First-principles data

cubic strontium hafnate in Pm-3m, no. 221
functional: PBEsol
average volume per atom: 14 Å³ per atom

AlAg in C2/m, -1% biaxial strain in the (100) plane
functional: PBE+D4
average DOS within approximately ±0.2 eV of the Fermi level: 0.357 states/eV per atom
average v_F: 9.290 10⁵ m/s
E(ε) − E(0): 1.094 meV atom⁻¹
avg. in-plane stress (+ = tension): -1.039 GPa

CuPbO2 in P4mm
functional: rev-vdW-DF2
crystal density: 8.440 g/cm^3
average nearest-neighbour interatomic distance: 2.077 Å
unit-cell parameter a: 3.906 Å
unit cell dimension c: 3.904 Å
avg. NN distance at the Cu site (4 neighbors): 1.966 Å

B5InN6 in P-62m, no. 189
functional: LDA
remark: doubtful: it includes the strain energy of another functional's geometry
formation energy per atom: -1.0 eV atom⁻¹

MoS2 (molybdenum disulphide), free-standing 2D crystal, uniaxial strain of +1.6% in the sheet plane, transverse to the shortest primitive vector
functional: GFN1-xTB (tight binding)
E(ε) − E(0): 1.891 meV atom⁻¹
2D uniaxial stress σ (positive in tension): 1.199 N/m

CdN2Ti in R-3m, no. 166, +1.6% equibiaxial strain in (0001)
functional: GLLB-SC
calculated lowest direct bandgap: 2.313 eV

Cd2MgS2Se in P3m1, no. 156, -2.4% equibiaxial strain in (11-20)
functional: GW (G0W0 from PBE)
calculated lowest direct bandgap: 1.955 eV

tetragonal lithium indium oxide, +2.4% equibiaxial strain in (001)
functional: PET-OMAD-S (machine-learned potential)
E(ε) − E(0): 8.221 meV atom⁻¹
avg. in-plane stress (+ = tension): 4.696 GPa

H2MnO2, free-standing 2D crystal
functional: PW91
calculated VBM–CBM gap: 0.9 eV

FeMnPdPt in Pmmm, no. 47
functional: PBE
remark: not the ground state
formation energy per atom: -0.2 eV atom⁻¹

Cu3Au-type MnZn3
functional: PBE
remark: not the ground state
Debye temperature from elastic wave velocities: 343.6 K

Al2RhRu in Fm-3m, no. 225
functional: PBEsol
average volume per atom: 13 Å³ per atom

orthorhombic SRO, +3% [010]/[001] shear strain
functional: PBEsol
average DOS within approximately ±0.4 eV of the Fermi level: 0.496 states/eV per atom
spin polarization ratio near the Fermi energy: -26.50 %
maximum atom-resolved spin moment: 1.022 μ_B
E(ε) − E(0): 2.370 meV atom⁻¹
shearing stress: 2.110 GPa
measured: unstrained SrRuO3 (perovskite, Pnma): ordered moment 1.4 μB (for Ru, neutron diffraction)

Al2S3 in P-3m1
functional: PBE+D3(BJ)
crystal density: 2.749 g/cm^3
average nearest-neighbour interatomic distance: 2.356 Å
unit-cell parameter a: 3.461 Å
unit cell dimension c: 8.744 Å
avg. NN distance at the Al site (6 neighbors): 2.448 Å
measured: Al2S3 (β, P63mc): density 2.47 g/cm³

GeNi8Si3 in Pm, no. 6
functional: PW91
average DOS within approximately ±0.4 eV of the Fermi level: 0.427 states/eV per atom

HfSSe in P3m1
functional: PW91
remark: doubtful: it includes the strain energy of another functional's geometry
formation energy per atom: -1.5 eV atom⁻¹